LaCl3(10-10), reaction La(tfac)2* + Cl* + Htfac(g) → La(tfac)3* + HCl(g) (tfac = trifluoroacetylacetonate) at a top La atom (originally bonded to 8 Cl), simulation cell with a 1.96 nm² cross-section parallel to the surface; r2SCAN+rVV10 (remark: not checked against measurements); reaction energy of the ligand's uptake: 0.19 eV
activated complex for sulfur diffusion into the (110) face of CoAl terminated by aluminum and cobalt, 1.5 S/nm², most stable surface site ↔ most stable subsurface site at 2.15–4.3 Å depth; rev-vdW-DF2 (remark: the saddle leads to a state with a displaced host atom); vibrational frequency of S in the fixed host (lower of two modes across the path): 465 cm⁻¹; vibrational frequency of S in the fixed host (higher of two modes across the path): 552 cm⁻¹
antipolar orthorhombic (Pbca) ZrO2 with Y on 12.5% of the cation sites and compensating vacancies on 3.12% of the O sites, clamped to the polar phase's (111) plane at 0% biaxial strain, in its own lowest orientation, one quasi-random Zr28Y4O62 cell; HSE06 on r2SCAN+rVV10 geometries (remark: not checked against measurements; a more distorted form of the stress-free polar phase is lower); highest filled level relative to the polar Pca21 film's (aligned at the anions): -0.07 eV; lowest empty level relative to the polar Pca21 film's (aligned at the anions): 0.21 eV
GaN(0001) with three quarters of the topmost Ga atoms bearing OH and the remaining quarter bearing H2O, reaction O-H* + Ti(NMe2)4 → O-Ti(NMe2)3* + HNMe2 (first ligand exchange), cell cross-section 1.05 nm² parallel to the surface; ωB97M-V//r2SCAN+rVV10 (remark: r2SCAN+rVV10 missed its lab check on barriers; a higher saddle may lie on the way; other bonds change too; the polar slab has an unscreened field; the saddle covers only a later part of the step; the saddle covers only part of the step; the saddle may be that of another motion); reverse barrier (from the adsorbed products): 0.41 eV
tetragonal (P42/nmc) phase of Hf0.5Zr0.5O2 doped with Ba on 6.25% of cation sites, with 3.12% of the O sites vacant for charge compensation, in-plane cell vectors of the polar phase's (111) plane scaled by 0% biaxial strain, own orientation of lowest energy, one special quasi-random Hf15Zr15Ba2O62 cell; DFT (PBEsol) (remark: not checked against measurements; the tetragonal cell is distorted, and is tetragonal only on average); mean optical permittivity: 5.25
F-terminated m-HfO2(-111) (18.3 F nm⁻²), reaction Hf* + F* + NH3(g) → Hf(NH2)* + HF(g) at a top Hf atom (originally bonded to 6 F; already out on the surface, 6.3 Å from its lattice site), after surface restructuring, in a cell of 1.31 nm²; r2SCAN+rVV10 (remark: not checked against measurements; the surface has many rebuilt forms, and lower ones may exist; the surface is metastable, as it has a lower form); reaction energy of the ligand's uptake: 0.91 eV
4H-SiC, boron dopant on a carbon site adjacent to a germanium dopant on a silicon site, 4H polytype, charge 0, spin 1/2, on the hexagonal site of Si and the quasi-cubic site of C, about C1 symmetry, nucleus: Si with 3 C at 1.89 to 1.90 Å and 1 B at 1.91 Å, 1.91 Å from the atom with the most spin, mean of 2 alike; r2SCAN on HSE06 geometries; net spin on the atom (in its Voronoi cell): 0.000 electrons
vacancy-compensated N-doped tetragonal HfO2 (P42/nmc), with N on 3.12% of anion sites and vacancies on 1.56% of O sites, sharing the in-plane lattice of the polar phase's (111) film at +2% biaxial strain, in the orientation where its own energy is lowest, Hf32O61N2 computational cell; DFT (PBEsol) (remark: the same calculation in r2SCAN+rVV10 missed its lab check; the tetragonal cell is distorted, and is tetragonal only on average); energy relative to the polar Pca21 film: 20.5 meV per formula unit
tetragonal W5Si3 (I4/mcm), N at a vacancy of W near W on Si's site, replacing one 8h Si atom; r2SCAN meta-GGA; relaxation volume (192-site supercell): 1.8 Å³; distance from the defect atom to the nearest W atom: 1.95 Å; Bader charge of the N defect atom: -1.40 e
m-HfO2, lanthanum dopant on a hafnium site adjacent to an oxygen vacancy defect, lowest-energy configuration for each charge state; DD-r2SCAN (remark: not checked against measurements); relaxation volume (charge -1, Fermi level at the valence band top): 10.2 Å³; relaxation volume (charge -1, Fermi level at the conduction band bottom): 9.0 Å³; slope of the formation energy with tensile biaxial strain in the (001) plane (charge -1, Fermi level at the valence band top): -205 meV/%; slope of the formation energy with tensile strain under uniaxial stress along [100] (charge -1, Fermi level at the valence band top): -94 meV/%
a single Ge adatom on Al(100); r2SCAN+rVV10; distance to the nearest Al atom (at its lowest site): 2.63 Å; height above the clean surface's outermost atom (at its lowest site): 1.70 Å; magnitude of its Hirshfeld spin moment (at its lowest site): 0.00 μB
interstitial hydrogen in amorphous indium tungsten oxide (In:W = 14:1), simulation cell of 156 atoms, sample ID 6; r2SCAN + transition-state theory (remark: a learned potential made the glass; not checked against measurements); ratio of the proton's diffusivity to the deuteron's (at 100 °C): 3.4; ratio of the proton's diffusivity to the deuteron's (at 200 °C): 2.7; ratio of the proton's diffusivity to the deuteron's (at 300 °C): 2.2; ratio of the proton's diffusivity to the deuteron's (at 400 °C): 1.9
aqueous [Pb(C4H5O6)(H2O)4]⁺, roughly square pyramidal, singlet, ligand bound by 1 carboxyl O, protonated at alcohol O ×2 and carboxyl O; ligand, in any protonation state: L-tartrate; B3LYP-D4/C-PCM with no outer waters; highest harmonic wavenumber: 3832 cm-1
wet-etch step in which aqueous HF cleaves the Si-H bond on silicon (modeled as the cluster SiH(SiH3)2-H), associative attack at 1 molar etchant, with 4 more water molecules included explicitly; LC-ωPBE-D3(BJ)/SMD//B3LYP-D4 (remark: this method missed its lab check); Gibbs energy of the reactant complex relative to the separated reactants (25 °C): 29.8 kJ/mol; Gibbs energy of the intermediate relative to the separated reactants (adduct, 25 °C): 80.2 kJ/mol; Gibbs energy of the second transition state relative to the separated reactants (Si-H breaks and 2 H transfers, 25 °C): 89.4 kJ/mol; Gibbs energy of the product complex relative to the separated reactants (25 °C): -20.4 kJ/mol
cubic diamond (C), boron substitutional adjacent to a magnesium substitutional, charge 0, Cs but nearly C3v symmetry, local vibrational mode: the 2nd highest of 2; PBEsol at r2SCAN's lattice; harmonic wavenumber: 1358 cm-1
cubic AlN (F-43m), substitutional Si on the N site at the (111) intrinsic stacking fault, net charge -1 e; PBEsol on rescaled r2SCAN geometries (VASP) (remark: not checked against measurements; uncertain by about 0.02 eV from the potential step across the fault); segregation energy (on the site nearest the fault plane, negative if bound, from the side of the polar fault on which the guest's energy is lower): 0.514 eV; segregation energy (on the lowest site near the fault, negative if bound, from the side of the polar fault on which the guest's energy is lower): 0.098 eV
barium-doped HfO2, antipolar orthorhombic phase (Pbca), 6.25% of cation sites doped, 3.12% of oxygen sites vacant as compensation, in-plane cell vectors of the polar phase's (001) plane scaled by +2% biaxial strain, own orientation of lowest energy, one special quasi-random Hf30Ba2O62 cell; r2SCAN+rVV10 (remark: not checked against measurements); energy relative to the polar Pca21 film: -42.4 meV per formula unit
β-Ga2O3, lithium dopant on a gallium site, charge 0, spin 1, on the Ga site with 4 O at a mean 1.84 Å, about C1 symmetry, nucleus: O with 2 Ga at 1.89 to 2.01 Å and 1 Li at 1.94 Å, 2.98 Å from the atom with the most spin; HSE06 hybrid DFT; principal ¹⁷O hyperfine value (smallest in size): 33.6 MHz; principal ¹⁷O hyperfine value (middle in size): 34.3 MHz; principal ¹⁷O hyperfine value (largest in size): -156 MHz; core-polarization part of the isotropic ¹⁷O hyperfine coupling: 54.3 MHz
hydroxylated α-cristobalite SiO2(101) (single silanols, 4.9 OH/nm²), band of the O-H stretch of weakly hydrogen-bonded OH bonded to Si (the higher in wavenumber of 2 such; one mode per cell) at the reacting site before the step O-HfI3* + NH3 → O-HfI2(NH2)* + HI (earlier: HfI4 binds at O-H and loses I as HI), cell covering 1.6 square nanometres; DFT (PBEsol) (remark: such values missed their lab check in r2SCAN+rVV10); harmonic wavenumber: 3620 cm-1
α-AlF3(01-12) at its fivefold site, reaction Al(OH)3* → Al vacancy + Al(OH)3(g) at a top Al atom (originally bonded to 5 F), 1.92 nm² cell; r2SCAN+rVV10 (remark: not checked against measurements); desorption energy of the etch product: 6.38 eV
fluorite CaF2, oxygen dopant on a fluorine site adjacent to an oxygen dopant on a fluorine site, lowest-energy configuration for each charge state; r2SCAN meta-GGA (remark: the supercell may bias an open shell's anisotropy; not checked against measurements); lowest principal value of the elastic dipole (positive if it expands the crystal) (charge +2, Fermi level at the valence band top): 5.3 eV; middle principal value of the elastic dipole (positive if it expands the crystal) (charge +2, Fermi level at the valence band top): 7.7 eV; highest principal value of the elastic dipole (positive if it expands the crystal) (charge +2, Fermi level at the valence band top): 11.4 eV
the reaction TiCp2* + H* → Ti(Cp)* + CpH* on Si/Ti-terminated C54-TiSi2(131) (axes a < b < c); optB88-vdW//rev-vdW-DF2 (remark: this method puts whole depositions too far uphill; an adsorbate's ring lies on the surface, and has nearly left its metal); reaction energy (each species adsorbed separately): 0.68 eV
tetragonal HfSiO4 (I41/amd), aluminum dopant on a silicon site adjacent to a fluorine dopant on an oxygen site, charge -1, spin 1/2, about Cs symmetry, nucleus: F with 1 Al at 1.74 Å and 2 Hf at 2.23 to 2.35 Å, part of the defect, 2.23 Å from the atom with the most spin; PBEsol on HSE06 geometries (remark: this charge is never the stable one; in a test radical the isotropic part was over 25% off the all-electron value); isotropic ¹⁹F hyperfine coupling a: -12.0 MHz; axial ¹⁹F hyperfine coupling b (A∥ = a + 2b): 13.8 MHz
the gas-phase protolysis ReF6 + N2H4 → Re(NH2NH)F5 + HF; PBE0-D3(BJ)//ωB97X-D3(BJ) (remark: the same calculation in ωB97M-V missed its lab check on transition metals' reaction enthalpies; spin-contaminated; strong spin-orbit coupling is left out); reaction enthalpy at 298 K: -96.4 kJ/mol
diamond cubic Si (Fd-3m), platinum substitutional adjacent to an antimony substitutional, charge 0, spin 1/2, about Cs symmetry, nucleus: Si with 3 Si at 2.33 to 2.35 Å and 1 Sb at 2.53 Å, 4.07 Å from the atom with the most spin; r2SCAN on HSE06 geometries (remark: the isotropic part lacks core polarization); isotropic ²⁹Si hyperfine coupling a: -19.1 MHz; axial ²⁹Si hyperfine coupling b (A∥ = a + 2b): -4.27 MHz
Ta5N6 (P63/mcm), Os on Ta's site, the lowest of the inequivalent sites; RPBE on r2SCAN geometries (remark: not checked against measurements); solution energy (against bulk Os and bulk Ta): 3.63 eV
bare InP(110), surface In atom (bonded to 3 P, and to O of the adsorbate; 0.4 Å below the adsorbate-free surface's top heavy atom) beside intact adsorbed hexafluoroacetylacetone (enol), coverage 0.68 per nm²; r2SCAN+rVV10; shortest bond length In-P: 2.53 Å; longest bond length In-P: 2.59 Å; bond length In-O (to the adsorbate): 2.15 Å
the reaction Al(CH3CH(CH2)CH3)Cl2* → AlCl2* + CH3CH(CH2)CH3* on Al/Cu-terminated η2-CuAl(001) (axes b < c < a); harmonic transition-state theory on RPBE//rev-vdW-DF2; log10 of the forward rate constant in s⁻¹ (200 °C): 5.7; log10 of the forward rate constant in s⁻¹ (300 °C): 7.0; log10 of the forward rate constant in s⁻¹ (400 °C): 7.8; log10 of the backward rate constant in s⁻¹ (300 °C, per site at unit coverages): 10.3; log10 of the reaction probability per collision from the gas (300 °C): -1.8
bilayer of ZrSSe (Se-Zr-S from the bottom) on ZrSSe (S-Zr-Se from the bottom) in AbC AcB stacking, registry given bottom first, anions in caps; DFT-LDA (remark: not checked against measurements); interlayer spacing between the facing atomic planes: 2.921 Å; electrostatic potential step (vacuum above minus below): 127.7 mV; interlayer shear mode of rigid layers: 16.5 cm-1; interlayer breathing mode of rigid layers: 38.4 cm-1; mean electrostatic potential at the upper layer's atoms minus the lower's: 105.6 mV
B1 MgO, scandium dopant on a magnesium site adjacent to a scandium dopant on a magnesium site, charge 0, spin 1, about D2h symmetry, nucleus: Mg with 6 O at 2.08 to 2.15 Å, 2.95 Å from the atom with the most spin, mean of 4 alike; r2SCAN on HSE06 geometries; quadrupole coupling eQVzz/h of ²⁵Mg: -1.09 MHz; net spin on the atom (in its Voronoi cell): 0.020 electrons
ligand substitution in aqueous medium according to [Zn(C5H7O2)(H2O)4]⁺ + C5H7O2⁻ → [Zn(C5H7O2)2(H2O)2] + 2 H2O, ligand, in any protonation state: acetylacetonate; ωB97M-V/SMD//B3LYP-D4 with 12 explicit outer waters (remark: this method missed its lab check; the method's mean absolute error on like measurements is 2.5 log units); log10 of the binding constant at 25 °C: 6.2; standard Gibbs energy of reaction at 25 °C: -35.2 kJ/mol
amorphous In-Ga oxide (In:Ga = 2:1), In atom (bonded to 5 O; 2.90 Å from the defect) at interstitial H (charge -1; as a hydroxyl; nearest metals Ga at 2.5 Å, In at 2.5 Å, In at 2.9 Å, In at 2.9 Å and Ga at 2.9 Å); r2SCAN meta-GGA (remark: such values missed their lab check, which had only other elements; a learned potential made the glass; metals trap two of the electrons, and in HSE06 such forms are almost never as stable as charge +1; includes a lasting rearrangement of the glass); quadrupole coupling C_Q of ¹¹⁵In: -147 MHz; field-gradient asymmetry η: 0.20